Q: What does LDA (VWN) give for hP12-tungsten diboride?
A: The density of states within about 0.4 eV of the Fermi level is 0.270 states/eV per atom.

Task: estimate the LDA result for Si2CGe [Cm, no. 8] (uniaxial ε_[100] = +2.4%, ε⊥ = 0).
Answer: density of states within about 0.4 eV of the Fermi level 0.150 states/eV per atom, energy relative to the unstrained cell 6.880 meV/atom and uniaxial stress, positive in tension 5.969 GPa

Task: estimate the PBE result for HfZrTiN3 [P-6m2] (-0.5% biaxial strain in the (0001) plane).
Answer: density of states within about 0.4 eV of the Fermi level 0.308 states/eV per atom, energy relative to the unstrained cell 1.151 meV/atom and mean in-plane stress, positive in tension -3.041 GPa

Task: estimate the LDA result for AgPtRu2 [P3m1, no. 156] (P = 8 GPa).
Answer: density of states within about 0.4 eV of the Fermi level 0.646 states/eV per atom

Task: estimate the PBEsol result for V4TiSi3 [I4/mcm, no. 140] ((001) biaxial strain, ε = +3%) (remark: doubtful: the average over energy may be far from the value at the Fermi level itself, and can even change the other way).
Answer: density of states within about 0.4 eV of the Fermi level 0.852 states/eV per atom

Q: What does r²SCAN+SOC give for In2Al4As4BiP [P3m1, no. 156] (P = 6 GPa)?
A: The density of states within about 0.4 eV of the Fermi level is 0.117 states/eV per atom.

Q: What does r²SCAN give for Mn2Cd2O7 [Fd-3m, no. 227]?
A: The density of states within about 0.4 eV of the Fermi level is 0.422 states/eV per atom, the spin polarisation near the Fermi level is 96.89 % and the largest spin moment on one atom is 2.587 μB.

Q: What does PBEsol give for Zn5Pd5EuK [Cmm2, no. 35] (constrained to the KEuPd5Cu5 lattice) (remark: doubtful)?
A: The density of states within about 0.4 eV of the Fermi level is 0.747 states/eV per atom and the spin polarisation near the Fermi level is 47.63 %.

Task: estimate the PBEsol result for CrMo7N8 [P3m1, no. 156] ((0001) biaxial strain, ε = +3.6%) (remark: doubtful: the average over energy may be far from the value at the Fermi level itself, and can even change the other way).
Answer: density of states within about 0.4 eV of the Fermi level 0.422 states/eV per atom

Q: What does PBE give for Co3Te4 [Fd-3m] (+3% biaxial strain in the (001) plane, other dimensions held)?
A: The density of states within about 0.4 eV of the Fermi level is 0.756 states/eV per atom, the spin polarisation near the Fermi level is -21.99 %, the largest spin moment on one atom is 0.792 μB and the mean in-plane stress, positive in tension is 4.748 GPa.

Task: estimate the PBEsol result for Ti2WNbO8 [P2/m, no. 10] ((010) biaxial strain, ε = +1%).
Answer: density of states within about 0.4 eV of the Fermi level 0.475 states/eV per atom, energy relative to the unstrained cell 2.420 meV/atom and mean in-plane stress, positive in tension 4.087 GPa

Task: estimate the PBE result for Sb10Te3 [R-3m, no. 166] ((0001) biaxial strain, ε = +3%).
Answer: density of states within about 0.4 eV of the Fermi level 0.227 states/eV per atom

Q: What does PBE+D3(BJ) give for W3NbS7Se [P3m1, no. 156] (uniaxial ε_[1-100] = +2%, ε⊥ = 0)?
A: The density of states within about 0.4 eV of the Fermi level is 0.191 states/eV per atom, the energy relative to the unstrained cell is 4.580 meV/atom and the uniaxial stress, positive in tension is 4.256 GPa.

Q: What does LDA give for NbW3S8 [Pmm2] (remark: doubtful)?
A: The density of states within about 0.4 eV of the Fermi level is 0.231 states/eV per atom.

Task: estimate the PBEsol result for Ni2FeMoP2 [Amm2, no. 38] ((001) biaxial strain, ε = +1%).
Answer: density of states within about 0.4 eV of the Fermi level 0.661 states/eV per atom, spin polarisation near the Fermi level -30.63 %, largest spin moment on one atom 1.897 μB, energy relative to the unstrained cell 2.210 meV/atom and mean in-plane stress, positive in tension 3.260 GPa

Q: What does r²SCAN give for Al8Cu4La [I4/mmm, no. 139]?
A: The density of states within about 0.4 eV of the Fermi level is 0.259 states/eV per atom.

Q: What does PBE give for Sn3Sr4 [I-43d, no. 220]?
A: The density of states within about 0.4 eV of the Fermi level is 1.162 states/eV per atom.

Task: estimate the PBE+D3(BJ) result for Sn2ReMoS8 [P3m1, no. 156] (uniaxial strain ε = -2.4% along [11-20]).
Answer: density of states within about 0.4 eV of the Fermi level 0.232 states/eV per atom, energy relative to the unstrained cell 4.436 meV/atom and uniaxial stress, positive in tension -3.188 GPa

Q: What does PBE give for AlMoTi2C2 [P63mc, no. 186] ((11-20) biaxial strain, ε = -1%)?
A: The density of states within about 0.4 eV of the Fermi level is 0.350 states/eV per atom, the energy relative to the unstrained cell is 3.206 meV/atom and the mean in-plane stress, positive in tension is -4.122 GPa.

Task: estimate the optB88-vdW result for Nb5TaP6 [Imm2, no. 44] ((010) biaxial strain, ε = +1.2%).
Answer: density of states within about 0.4 eV of the Fermi level 0.275 states/eV per atom

Q: What does LDA give for fcc cobalt metal (remark: doubtful)?
A: The density of states within about 0.4 eV of the Fermi level is 2.256 states/eV per atom.

Task: estimate the LDA result for NbTa2C3 [Pmc21, no. 26] (constrained to the Ta2NbN3 lattice).
Answer: density of states within about 0.4 eV of the Fermi level 0.483 states/eV per atom

Task: estimate the PBE+D3(BJ) result for Au3Ga3Se5Te [Cm] (on the lattice of In3Ga3Se5Te).
Answer: density of states within about 0.4 eV of the Fermi level 0.309 states/eV per atom

Task: estimate the LDA result for Nb2WMoS8 [P3m1] (+2% biaxial strain in the (0001) plane) (remark: doubtful).
Answer: density of states within about 0.4 eV of the Fermi level 0.363 states/eV per atom

Q: What does revPBE give for RuWN2 [P3m1, no. 156]?
A: The density of states within about 0.4 eV of the Fermi level is 0.533 states/eV per atom.

Q: What does rev-vdW-DF2 give for 1T-iron(II) chloride?
A: The density of states within about 0.4 eV of the Fermi level is 0.813 states/eV per atom and the largest spin moment on one atom is 3.491 μB.
Measurements on FeCl2 (hexagonal, R-3m) find an ordered moment of 4.4 μB (for Fe, neutron diffraction).

Task: estimate the vdW-DF result for V2LiO4 spinel (Imma symmetry before relaxation).
Answer: density of states within about 0.4 eV of the Fermi level 0.654 states/eV per atom, spin polarisation near the Fermi level 90.66 %, largest spin moment on one atom 1.411 μB and energy relative to the P21/m structure -58.62 meV/atom

Q: What does TPSS give for RuIr3O8 [C2/m] (+3% shear strain between [001] and [100])?
A: The density of states within about 0.4 eV of the Fermi level is 0.469 states/eV per atom.

Q: What does LDA give for ScB2As3 [Cmc21] (at 16 GPa)?
A: The density of states within about 0.4 eV of the Fermi level is 0.277 states/eV per atom.

Q: What does TPSS give for WTaCN [P3m1, no. 156]?
A: The density of states within about 0.4 eV of the Fermi level is 0.282 states/eV per atom.

Q: What does optB88-vdW give for ReMo3S5Se3 [P3m1, no. 156]?
A: The density of states within about 0.4 eV of the Fermi level is 0.253 states/eV per atom and the largest spin moment on one atom is 0.001 μB.

Task: estimate the RPBE result for GeSi2C2Sn [P3m1].
Answer: density of states within about 0.4 eV of the Fermi level 0.130 states/eV per atom